First-principles data

formula	symmetry	system	method	remark	result
beta-Ga₂O₃	-	complex formed by Sn substituting for Ga and the O vacancy, 4 O around the Ga site (mean 1.84 Å) and 3 Ga around the O site (mean 1.91 Å), M = 1 μ_B for charge +2, 0 μ_B for charge +1, charge +2 in its metastable form	HSE06 hybrid DFT	one charge is never the lowest (negative U); the pair isn't bound at some charges; such barriers missed their lab check, and real ones can be far lower	classical capture barrier from the configuration-coordinate curves (electron capture at charge +2) 1.03 eV; Marcus capture barrier (electron capture at charge +2) 1.10 eV
LiF(100)	-	ligand transfer F* + SiHCl(CH3)2 → Cl* + SiHF(CH3)2, which hands Cl to a top Li atom (originally bonded to 5 F), 1.18 nm² supercell	rev-vdW-DF2//r2SCAN+rVV10	not checked against measurements	adsorption energy before reaction (negative if bound) -0.28 eV; reaction energy (from the separated reactants to the adsorbed products, before desorption) 0.54 eV; reaction energy (from the separated reactants to the separated products, in the surface's lowest form found) 0.00 eV
gas-phase adduct of Sn(CH₃O)(CH₃)₃ with CH₃OH preceding protonolysis to Sn(CH₃O)₂(CH₃)₂ and CH₄	-	S = 0	ωB97M-V//ωB97X-D3(BJ)	not checked against measurements	enthalpy at 298 K relative to the separated reactants -33.6 kJ/mol
clean Ge(111)-(2×2) with adatoms	-	reaction B(CH3)3(g) → B(CH3)2* + CH3* (dissociative adsorption; B(CH3)2 goes to the Ge rest atom and CH3 to the Ge adatom) at an adatom and the nearest rest atom (bare Ge and bare Ge), 1.66 nm² supercell	transition-state theory on r2SCAN+rVV10	this method missed its lab check on barriers	log10 of the rate constant of crossing the barrier in s⁻¹ (from the adsorbed state, 300 °C) 4.0; log10 of the rate constant of crossing the barrier in s⁻¹ (from the adsorbed state, 400 °C) 5.3; log10 of the rate constant of crossing the barrier in s⁻¹ (from the adsorbed state, 500 °C) 6.3
polar orthorhombic (Pca21) HfO2 with Be on 3.12% of the cation sites and compensating vacancies on 1.56% of the O sites	-	(111) film at 0% biaxial strain, one quasi-random Hf31BeO63 cell, uniform polarization reversal with oxygen crossing the cation planes, through Pbcm	r2SCAN meta-GGA	not checked against measurements	switching barrier 190.2 meV per formula unit; energy of the reversed state relative to the start, with the dopants left in place 15.8 meV per formula unit; spontaneous polarization (half the charge switched along c) 71.5 μC/cm²
dried a-SiO₂ with strained, exposed Si atoms and 1.4 free OH groups per nm²	-	Cl atom (bonded to Hf, and to Si of the surface; Cl-Hf 2.65 Å, Cl-surface Si 2.21 Å) of intact adsorbed HfCp2Cl2, surface coverage 0.69 nm⁻²	PBEsol ΔSCF on r2SCAN+rVV10 geometries	its lab check passed, but had no case like this; one small patch, and a learned potential made the glass; the surface is metastable, as it has a lower form	core-level Cl 2p3/2 binding energy (from the vacuum level of the adsorbate-free surface, calibrated to one measured line) 205.98 eV
amorphous indium gallium zinc oxide with an atomic ratio of In:Ga:Zn = 4:1:1	-	Zn atom (bonded to 4 O; 3.51 Å from the defect) at an O vacancy holding one H (charge -1; as H on metal; the missing O was bonded to 2 In, 1 Ga and 1 Zn; nearest metals Zn at 2.0 Å, In at 2.2 Å, In at 2.3 Å, Ga at 2.5 Å and Ga at 3.3 Å)	HSE06 on r2SCAN geometries	such values missed their lab check; a learned potential made the glass; it may ionize in a larger cell; metals trap two of the electrons, and in HSE06 such forms are almost never as stable as charge +1	quadrupole coupling C_Q of ⁶⁷Zn 14.6 MHz
amorphous indium gallium zinc oxide with an atomic ratio of In:Ga:Zn = 2:3:1	-	O atom (bonded to 1 In, 2 Ga and 1 Zn; 3.79 Å from the defect) at interstitial H (charge -1; as H on metal; nearest metals In at 1.7 Å, In at 3.0 Å, Ga at 3.1 Å, Ga at 3.3 Å and Ga at 3.6 Å)	r2SCAN meta-GGA	not checked against measurements; a learned potential made the glass; usually not the lowest form at this charge; without the cell's charged background, about 0.2 eV higher per unit of positive charge; with the core hole its sign may differ	initial-state O 1s binding-energy shift (relative to its element's mean in the defect-free film) 1.05 eV; initial-state O 1s binding-energy shift (relative to the same atom without the defect) -0.04 eV
HfI₄ + CH₃CH₂OH → Hf(CH₃CH₂O)I₃ + HI (gas-phase protonolysis)	-	-	transition-state theory with Eckart tunneling on PW6B95-D3(BJ)//ωB97X-D3(BJ)	the same calculation in ωB97M-V missed its lab check on rates	log10 of the rate constant in cm³ molecule⁻¹ s⁻¹ (100 °C, high-pressure limit) -14.5; log10 of the rate constant in cm³ molecule⁻¹ s⁻¹ (200 °C, high-pressure limit) -14.4; log10 of the rate constant in cm³ molecule⁻¹ s⁻¹ (300 °C, high-pressure limit) -14.3; log10 of the rate constant in cm³ molecule⁻¹ s⁻¹ (400 °C, high-pressure limit) -14.2
Si0.5Ge0.5(100)-(2×1), with one H on each dimer atom, then modified (H replaced by F: 0.8 per nm²)	-	recoil ejection of SiF from the surface, kick along the outward normal to the group SiF as a whole, which has 2 Si-Si and 1 Si-Ge bonds to the surface and whose Si lies 1.57 Å below the highest atom, 1.22 nm² cell at 0 K	PBEsol on r2SCAN geometries	not checked against measurements	frozen-atom removal energy (to take neutral SiF far away with every atom frozen) 6.23 eV
one Fe atom on free-standing graphene with a six-atom hole (one ring) whose 6 rim atoms each carry one H	-	-	rev-vdW-DF2 on r2SCAN+rVV10 geometries	the same calculation in r2SCAN+rVV10 missed its lab check; the top is a crossing of two electronic states	energy relative to the free atom (at the transition state for passing through) -0.28 eV; energy relative to an adatom on the pristine sheet (at the transition state for passing through) 0.26 eV
organosilicate glass (SiCOH) with one methyl group to three Si (modelled as Si30C10O55H30)	-	reaction Si-O + HBr → Si-Br + H-O of one molecule with one Si-O bond, at one 1.63 Å bond picked for a low product, with the attacked Si bonded to 3 O and 1 C, and the leaving O to 2 Si at an angle of 151° to the bond, at the transition state	r2SCAN+rVV10	the glass is a bond-switching model	Bader charge of the attacked Si 2.97 e; Bader charge of the leaving O -1.54 e; Bader charge of the molecule's Br -0.63 e; Bader charge of the transferred H 0.64 e
InF3(01-12)	-	reaction In(CH3CN)2* + 3 F* → In vacancy + InF3(CH3CN)2(g) at a top In atom (originally bonded to 6 F), 1.17 nm² cell	r2SCAN+rVV10	not checked against measurements; a state may be metastable	desorption energy of the etch product 4.17 eV
clean InP(111)A-2×2	-	reaction Zn(CH3)2(g) → ZnCH3* + CH3* (dissociative adsorption; ZnCH3 goes to the P atom and CH3 to the In atom) at two bonded surface atoms (bare In and bare P), 1.80 nm² cell	r2SCAN+rVV10	-	Bader charge of the reacting In atom at the transition state 0.95 e; Bader charge of the reacting P atom at the transition state -0.92 e; Bader charge of the reacting Zn atom at the transition state 0.83 e; Bader charge of the reacting C atom at the transition state -0.48 e
TiSi2	Cmcm	free-standing 0.95 nm diameter [001] nanowire, 18 atoms per repeat, as Ti6Si12	r2SCAN meta-GGA	magnetic here, unlike the bulk, perhaps spuriously	mean change in bond length on relaxing from the ideal cut -0.4 %; largest distance between nuclei across the wire 8.1 Å
additional S atom in a-TiSi	-	one cell, migration-limiting saddle on the easiest endless route, neighbours Si 2.20 Å, Ti 2.25 Å, Ti 2.32 Å, Ti 2.33 Å, zero-point energy not included	PBEsol on rescaled r2SCAN geometries	not checked against measurements; a site's energy may be too low, if the glass itself settled; a most stable site has a host atom moved to another place, and a lower one may have been missed; one hop may have a higher saddle; an unconverged hop may be higher; for H in metallic glasses such barriers are mostly above the measured ones; a learned potential made the glass	activation energy of diffusion 2.91 eV
vapour-phase ligand metathesis SiF₄ + Si(CH₃)₃(N(CH₃)₂) → SiF₃N(CH₃)₂ + SiF(CH₃)₃	-	-	ωB97M-V//ωB97X-D3(BJ)	-	Eckart tunneling factor at the highest transition state (100 °C) 1; Eckart tunneling factor at the highest transition state (200 °C) 1; Eckart tunneling factor at the highest transition state (300 °C) 1; Eckart tunneling factor at the highest transition state (400 °C) 1
a (111) superlattice of rock-salt SrO and BaO	-	2 and 2 cation planes in turn, stress-free, space group R-3m, pseudocubic axes a ≤ b ≤ c	DFT-LDA	the same calculation in PBEsol on the r2SCAN+rVV10 structure missed its lab check	optical permittivity along a 4.13; optical permittivity along b 4.13; optical permittivity along c 4.13
a-SiOCN (11 at.% H, Si₄₀O₄₀N₁₈C₁₀H₁₄ supercell)	-	reaction Si-C + HBr → Si-Br + H-C of one molecule with one Si-C bond, at one 2.03 Å bond picked for a low transition state, with the attacked Si bonded to 1 O, 1 N and 2 C, and the leaving C to 4 Si at angles of 99°, 115° and 116° to the bond, at the transition state	r2SCAN+rVV10	the glass is a bond-switching model; the highest of 2 saddles	imaginary wavenumber with the rest of the glass held still 983 cm-1; distance from the attacked Si to the leaving C 2.24 Å; distance from the attacked Si to the molecule's Br 3.29 Å; distance from the molecule's Br to the transferred H 1.86 Å; distance from the leaving C to the transferred H 1.43 Å
amorphous indium gallium zinc oxide with an atomic ratio of In:Ga:Zn = 5:1:3	-	O atom (bonded to 2 In and 1 Ga; 3.46 Å from the defect) at an O vacancy with one H 2.4 Å away (charge -1; as H on metal; the missing O was bonded to 2 In, 1 Ga and 1 Zn; the metals nearest to the vacant site are In at 1.5 Å, In at 1.8 Å, Zn at 2.6 Å, Ga at 2.9 Å and Zn at 3.7 Å)	r2SCAN meta-GGA	not checked against measurements; a learned potential made the glass; it may ionize in a larger cell; metals trap two of the electrons, and in HSE06 such forms are almost never as stable as charge +1; without the cell's charged background, about 0.2 eV higher per unit of positive charge; with the core hole its sign may differ	initial-state O 1s binding-energy shift (relative to its element's mean in the defect-free film) 0.20 eV; initial-state O 1s binding-energy shift (relative to the same atom without the defect) -0.02 eV
InGaZnO4 (R3m) with Re on 11.1% of the Zn sites (1.4×10²¹ cm⁻³)	-	crystal with Ga and Zn in separate layers, periodic array of neutral dopants, at the undoped r2SCAN lattice, site symmetry 1, no spin-orbit coupling	LAK on r2SCAN geometries	not checked against measurements; another form is close in energy, and other methods may prefer it	Fermi level above the conduction band edge 1.160 eV
Pd(111) (clean surface)	-	C atom (in C2H6Al; bonded to 3 H and Al) of the adsorbed product of the step AlMe3 → AlMe2* + Me*, surface coverage 0.95 nm⁻²	RPBE ΔSCF on r2SCAN+rVV10 geometries	its lab check passed, but had no case like this; the product may have lower forms	core-level C 1s binding energy (from the Fermi level, calibrated to one measured line) 283.38 eV
wurtzite BeO	P63mc	Ag on Be's site	r2SCAN meta-GGA	the spin is unsure	local moment on the Ag atom (charge 0, in its PAW sphere) 0.44 μB
hexagonal La2O3	P-3m1	Sn on La's site, net spin 0 μB at charge -1 and 1 μB at charge -2, in a metastable form at charge -1	HSE06 hybrid DFT	one charge is never the lowest (negative U); from an extrapolated curve; such values missed their lab check	relaxation energy (charge -2, from the geometry of charge -1) 1.41 eV